According to HSE06+D3, C₁₄H₁₂N₄S₂F₂ (P1̄) has a mean atomic volume of 10.5 Å3/atom.